First-principles data

Compound & Space group & Method & Result \\
\hline
orthorhombic GaCa & Cmcm & r2SCAN meta-GGA & worst-axis resistivity scaling figure of merit ρ$_0$ × λ 39.8 ×10⁻¹⁶ Ω m² \\
orthorhombic FeVHf & Imma & r2SCAN meta-GGA & real part of the relative permittivity at 633 nm -2.4; imaginary part of the dielectric constant at a wavelength of 633 nm 34 \\